DFT results

| compound | space group | case | functional | remark | result |
|---|---|---|---|---|---|
| diamond cubic elemental silicon | - | Ag_{Si}–H_{i}, charge +1, spin 1/2, about C1 symmetry, nucleus: Si with 4 Si at 2.36 to 2.37 Å, 3.76 Å from the atom with the most spin | PBEsol on HSE06 geometries | the isotropic part lacks core polarization | Si-29 contact hyperfine constant -15.6 MHz; ²⁹Si dipolar hyperfine coupling T (A∥ = a_iso + 2T) -3.86 MHz |
| the second intermediate in the aqueous cleavage of the Ge-H bond of GeF3-H by HF2⁻ | - | 3 further explicit waters, etchant at 1 mol/L, associative path; at this point: adduct | ωB97M-V/SMD//B3LYP-D4 | - | Ge–H(leaving group) Wiberg bond index 0.83; q_IAO(central Ge) 1.60 e; IAO partial charge of the leaving hydrogen atom -0.20 e |
| H-free a-SiO_xC_y with 9 at.% C (cell composition Si42C10O64) | - | one N2 molecule, in the ring of 7 Si and 7 O forming one cell's limiting constriction, whose centre lies 2.31 Å from the nearest atom of the undistorted network, shortest contact 2.52 Å for N···O | r2SCAN on r2SCAN+rVV10 geometries | not checked against measurements; the glass is a bond-switching model; for the intact gas, which may also react with the glass | activation energy for permeation, from the gas phase to the top of the easiest path through the glass 1.08 eV; activation energy for diffusion, from the most stable site to the top of the easiest path through the glass 1.17 eV |
| rhombohedral Sb2Te3 | R-3m | As on Te's site, on the 6c site with 3 Sb neighbours at a mean 3.00 Å, with the pure elements as reservoirs | r2SCAN+rVV10 with HSE06 band edges | an unsure finite-size correction; not checked against measurements | defect formation energy E^f for a mid-gap Fermi level 0.31 eV; q minimizing the formation energy E_f(q) at EF = Eg/2 above the VBM -1 e |
| HfO2 in the polar orthorhombic Pca2_1 phase | - | (001) film, equibiaxial strain -2% (tensile positive) | r2SCAN+rVV10 | - | average Bader charge of Hf 2.73 e; average Bader charge of O -1.36 e |
| Tb-substituted polar orthorhombic HfO2 with Tb on 12.5% of cation sites and 3.12% of the O sites vacant to compensate it | - | zero stress, single Hf28Tb4O62 SQS, single domain, axis 1 ∥ long axis, axis 3 ∥ P (fluorite reference) | DFT-HSE06 | not checked against measurements | piezoelectric strain constant d33 -0.8 pm/V; piezoelectric strain constant d31 -0.2 pm/V; piezoelectric strain constant d32 -2.2 pm/V; piezoelectric strain constant d15 1.5 pm/V; piezoelectric strain constant d24 7.2 pm/V; d33,f piezo coefficient of a clamped thin film (c-axis direction) -1.60 pm/V |
| the gas-phase ion-pair formation e⁻ + OsO3F → OsO2F⁺ + O⁻ + e⁻ | - | - | B2GP-PLYP-D3(BJ)//ωB97X-D3(BJ) | not checked against measurements | thermodynamic threshold energy at 0 K 12.46 eV |
| the aqueous oxidation of the Si-Ge bond of SiH(GeH3)F-GeH3 (a cluster model of SiGe) by peracetic acid | - | 3 further explicit waters, etchant at 1 mol/L, multistep oxidation | r2SCAN-D4/SMD//B3LYP-D4 | this method missed its lab check | G(reactant complex) − G(separated reactants) at 25 °C 25.8 kJ mol⁻¹; free energy of the adduct intermediate relative to the isolated reactants at 25 °C 30.8 kJ mol⁻¹; Gibbs energy of the second transition state relative to the separated reactants (Ge-O forms, Si-Ge breaks, O-O breaks and 2 H transfers, 25 °C) 30.5 kJ/mol; G_rel of the product complex (25 °C, reference: infinitely separated reactants) -425.8 kJ mol⁻¹ |
| gas-phase dissociation TaCl2(OEt)⁺ → TaCl2⁺ + OEt | - | - | ωB97M-V//ωB97X-D3(BJ) | not checked against measurements; a structure keeps a stray imaginary mode | energy change on dissociation at 0 K 5.98 eV |
| gas-phase dissociation La(OMe)⁺ → La⁺ + OCH3 | - | - | ωB97M-V//ωB97X-D3(BJ) | not checked against measurements; an atom's spin-orbit lowering may be too small | energy change on dissociation at 0 K 5.13 eV |
| amorphous In-Zn oxide (In:Zn = 5:1) | - | defect-free, quenched sample 1 | HSE06 ΔSCF on r2SCAN geometries | such values missed their lab check; a learned potential made the glass | change in mean BE(O 1s) − mean BE(In 3d) vs. crystalline In2O3 -0.11 eV; change in mean BE(O 1s) − mean BE(Zn 2p) vs. crystalline ZnO -0.60 eV |
| 4H-carborundum | - | P_{Si} center, 4H phase, silicon k position, q = +1, 1×10²⁶ defects/m³, no scattering by free electrons or holes | PBEsol (partly with r2SCAN force constants) + T-matrix and Boltzmann transport | the same calculation in r2SCAN missed its lab check on dopants that give free carriers; the defect's scattering is probably a little low | average defect scattering rate of 2 THz phonons from the force-constant difference alone 0.0039 ns⁻¹; average defect scattering rate of 3 THz phonons from the force-constant difference alone 0.022 ns⁻¹; average defect scattering rate of 4 THz phonons from the force-constant difference alone 0.082 ns⁻¹; average defect scattering rate of 6 THz phonons from the force-constant difference alone 0.70 ns⁻¹; average defect scattering rate of 8 THz phonons from the force-constant difference alone 4.8 ns⁻¹; average defect scattering rate of 12 THz phonons from the force-constant difference alone 10 ns⁻¹ |
| the gas-phase dissociation SiH2F2⁻ → SiH2F⁻ + F | - | - | ωB97M-V//ωB97X-D3(BJ) | not checked against measurements; the ion is at best metastable | energy change on dissociation at 0 K 4.44 eV |
| gas-phase ion-pair formation e⁻ + Hnacnac → nacnac⁺ (rearranged) + H⁻ + e⁻ | - | parent molecule: N,N'-dimethyl-2,4-pentanediimine (enamine), nacnac: the neutral radical of the N,N'-dimethyl-2,4-pentanediiminato ligand | PBE0-D3(BJ)//ωB97X-D3(BJ) | not checked against measurements | thermodynamic threshold energy at 0 K 7.55 eV |
| Cu_Zr defect in a free-standing 1T-ZrS2 monolayer | - | - | DFT-HSE06 | such sites, shapes and spins missed their lab check | net spin magnetic moment (q = 0) 1 Bohr magnetons; dNN(Cu–S), q = 0 2.22 Å; net Bader charge of Cu in the 0 charge state 0.68 e; net spin magnetic moment (q = -1) 0.0 Bohr magnetons; dNN(Cu–S), q = -1 2.28 Å; net Bader charge of Cu in the -1 charge state 0.46 e |
| glassy Si3N4 | - | one N2 molecule, most stable site in a single supercell, center 2.16 Å from the nearest unperturbed host atom, shortest guest–host distance d(N–N) = 2.33 Å | PBE0-D3(BJ) on r2SCAN+rVV10 geometries | not checked against measurements; a learned potential made the glass; for the intact gas, which may also react with the glass | ΔE_sol (free gas → dissolved state, negative if exothermic) 2.30 eV |
| sublimation 1/2 Ga2(C8H15N2)2(Me)4(s) → GaC10H21N2(g) (C8H15N2 has SMILES CC(C)(C)N=C1CCC[N-]1) | - | hypothetical P21/c molecular crystal with 4 formula units in the primitive cell, packing taken from the Al analog | rev-vdW-DF2 | this method missed its lab check on differences between like compounds; this functional's sublimation energies depend on the pseudopotentials | sublimation energy excluding zero-point and thermal contributions 110.6 kJ mol⁻¹; ΔH_sub(298 K) estimated as ΔE_static − 2RT 105.6 kJ mol⁻¹ |
| polar orthorhombic (Pca21) ZrO2 with Si on 6.25% of the cation sites and Ce on 6.25% of the cation sites | - | stress-free, one quasi-random Zr28Si2Ce2O64 cell, single domain, axis 1 the long one and 3 along the polarization as counted from fluorite | DFT (LDA) | not checked against measurements | elastic stiffness constant C11 339 GPa; elastic stiffness constant C22 356 GPa; elastic stiffness constant C33 337 GPa; elastic stiffness constant C23 133 GPa; elastic stiffness constant C13 119 GPa; elastic stiffness constant C12 140 GPa |
| reaction H2O2 + GeF3(GeH3) → H2O + GeF3(OGeH3) in aqueous solution | - | 1 mol dm⁻³ in pure water, undissociated forms, no explicit solvent | DLPNO-CCSD(T)/CBS//B3LYP-D4 plus ωB97M-V/SMD solvation | checked against only a few measurements | reaction free energy at 25 °C -340.9 kJ mol⁻¹ |
| one Ni atom adsorbed on a freestanding 1H-MoS2 monolayer bearing one upper-surface V_S, at 6% biaxial tension | - | - | HSE06+rVV10 on r2SCAN+rVV10 geometries | not checked against measurements; assumes that the spin changes freely; this method shows no barrier at that structure | Eb(bottom→top) through the sheet, referenced to the landing site -0.09 eV |
| amorphous In-Ga-Zn-O (In:Ga:Zn = 1:2:1) | - | In atom (bonded to 5 O; 3.85 Å from the defect) at an O vacancy holding one H (charge +1; as H on metal; the missing O was bonded to 1 In, 2 Ga and 1 Zn; nearest metals Ga at 1.8 Å, Ga at 2.1 Å, In at 2.2 Å, Zn at 2.4 Å and Zn at 3.6 Å) | HSE06 on r2SCAN geometries | such values missed their lab check, which had only other elements; a learned potential made the glass | ¹¹⁵In quadrupolar coupling constant C_Q 255 MHz |
| amorphous In-Ga oxide (In:Ga = 1:5) | - | Ga atom (bonded to 4 O at 1.85 to 1.96 Å), defect-free, quenched sample 2 | HSE06 on r2SCAN geometries | such values missed their lab check; a learned potential made the glass | quadrupole interaction constant C_Q of the ⁷¹Ga nucleus 28.6 MHz |
| gallium(III) nitride (GaN) | P63mc, No. 186 | tin on the gallium site at the (10-10) inversion domain boundary (IDB*), charge state +1 | DFT-r2SCAN | - | Bader charge on Sn at the site closest to the fault plane 2.05 e; distance between tin and its closest atom, for Sn on the site nearest the fault plane 2.028 Å; Q_Bader(Sn), far from the fault 2.05 e; shortest bond length of Sn in the bulk-like region away from the fault 2.042 Å |
| wurtzite ZnO with Be on 16.7% of the cation sites | - | stress-free, one quasi-random Zn40Be8O48 cell | DFT-r2SCAN | the same calculation in HSE06 missed its lab check | theoretical VBM–CBM gap (counting any defect levels) 1.8 eV |